Computed values

bixbyite yttrium sesquioxide, Ge_Y-Si_Y, charge -2, C1 symmetry, local vibrational mode: the 2nd highest of 3, mainly a stretch of O-Si by r2SCAN (remark: its lab check passed, but had no case like this) => Δω_harm (²⁸Si→³⁰Si at defect Si) -9.3 1/cm, ¹⁶O → ¹⁸O isotope shift of the harmonic frequency for an O atom 1.69 Å from the defect Si atom -19.8 1/cm
polar orthorhombic hafnium(IV) oxide in Pca2_1, #29, F_O-H_i, charge -2, at a 3-fold site of O, C1 symmetry, local vibrational mode: the highest of 3 by r2SCAN => H→D isotope shift of the defect's harmonic vibrational frequency -498.4 1/cm, H/D wavenumber ratio in the harmonic approximation on deuteration of the defect 1.404
corundum (aluminum(III) oxide), Mg_Al-N_O, charge +3, C1 symmetry, local vibrational mode: the highest of 2 by r2SCAN (remark: its lab check passed, but had no case like this) => harmonic ¹⁴N → ¹⁵N isotope shift for the defect N atom -23.7 1/cm
2H-moly disulfide, Cl_S-H_i, 2H polytype, at the measured lattice, charge -1, Cs symmetry, local vibrational mode: the 3rd highest of 4 by r2SCAN => H→D isotope shift of the defect's harmonic vibrational frequency -228.3 1/cm, H/D wavenumber ratio in the harmonic approximation on deuteration of the defect 1.394
monoclinic ZrO2 in P21/c, Si on Zr's site next to Si on Zr's site, charge 0, C1 symmetry, local vibrational mode: the 2nd highest of 3 by r2SCAN (remark: its lab check passed, but had no case like this) => vibrational isotope shift Δν in the harmonic approximation with both Si atoms of the complex changed from ²⁸Si to ³⁰Si -11.0 1/cm
gallium mononitride, B_Ga-Ca_Ga, charge 0, Cs symmetry, local vibrational mode: the highest of 9, mainly a stretch of N-B by r2SCAN => isotopic shift Δν in the harmonic approximation (¹⁰B relative to ¹¹B at the B atom of the defect) 34.2 1/cm, ν_harm(¹⁵N) − ν_harm(¹⁴N) for substitution of one N at a distance of 1.44 Å from the defect B -13.4 1/cm
diamond (carbon), Ge_C-N_C, charge -1, Cs symmetry, local vibrational mode: the only one by r2SCAN => harmonic ¹⁴N → ¹⁵N isotope shift for the defect N atom -23.7 1/cm
gallium monoarsenide, Si_Ga-Vac_Ga, charge 0, Cs symmetry, local vibrational mode: the 2nd highest of 3 by r2SCAN (remark: the ground state's spin is unsure) => Δω_harm (²⁸Si→³⁰Si at defect Si) -9.9 1/cm
tetragonal rutile tin(IV) oxide, In_Sn-N_O, charge +4, C1 symmetry, local vibrational mode: the highest of 4, mainly a stretch of O-N by r2SCAN (remark: its lab check passed, but had no case like this) => harmonic ¹⁴N → ¹⁵N isotope shift for the defect N atom -22.0 1/cm, ¹⁶O → ¹⁸O isotope shift of the harmonic frequency for an O atom 1.26 Å from the defect N atom -26.0 1/cm
alpha-quartz GeO2 in P3121, vacancy of O next to interstitial H, charge +1, C1 symmetry, local vibrational mode: the 3rd highest of 4, a bend or wag of H across its bond to O, in a phonon gap by r2SCAN (remark: its lab check passed, but had no case like this) => ¹⁶O → ¹⁸O isotope shift of the harmonic frequency for a nearby O atom -6.1 1/cm
germanium, B_Ge-Si_Ge, at the measured lattice, charge -1, C3v symmetry, local vibrational mode: the highest of 4, mainly a stretch of Si-B by r2SCAN => Δω_harm (²⁸Si→³⁰Si at defect Si) -3.1 1/cm, isotopic shift Δν in the harmonic approximation (¹⁰B relative to ¹¹B at the B atom of the defect) 23.5 1/cm
2H-tungsten(IV) sulfide in P6_3/mmc, #194, C_S-C_S, 2H polytype, at the measured lattice, charge -2, D3h symmetry, local vibrational mode: the 4th highest of 5, shared by the defect's C and C by r2SCAN => harmonic isotopic shift Δν of the doubly labelled ¹³C₂ defect relative to the ¹²C₂ defect -14.3 1/cm
zinc monoselenide, In_Zn-H_i, charge 0, C3v symmetry, local vibrational mode: the highest of 2, mainly a stretch of In-H by r2SCAN => H→D isotope shift of the defect's harmonic vibrational frequency -440.3 1/cm, H/D wavenumber ratio in the harmonic approximation on deuteration of the defect 1.409
indium monophosphide, B_In-H_i, charge +1, C3v symmetry, local vibrational mode: the 3rd highest of 10, a bend or wag of H across its bond to P, 2-fold degenerate by r2SCAN => H→D isotope shift of the defect's harmonic vibrational frequency -143.0 1/cm, H/D wavenumber ratio in the harmonic approximation on deuteration of the defect 1.340
gallium monophosphide, N_P-H_i, charge +1, C3v symmetry, local vibrational mode: the 3rd highest of 4, 2-fold degenerate by r2SCAN => H→D isotope shift of the defect's harmonic vibrational frequency -21.8 1/cm, H/D wavenumber ratio in the harmonic approximation on deuteration of the defect 1.050, harmonic ¹⁴N → ¹⁵N isotope shift for the defect N atom -12.5 1/cm
hexagonal lanthanum sesquioxide, Al_La-N_O, charge +4, at a 4-fold site of O, C1 symmetry, local vibrational mode: the highest of 6 by r2SCAN (remark: its lab check passed, but had no case like this) => harmonic ¹⁴N → ¹⁵N isotope shift for the defect N atom -25.2 1/cm, ¹⁶O → ¹⁸O isotope shift of the harmonic frequency for an O atom 1.34 Å from the defect N atom -15.4 1/cm